Calculated properties

Q: What does GGA-PBEsol give for monoclinic magnesium sesquicarbide (Mg2C3) (C2/m)?
A: The V/N is 10.8 Å3/atom.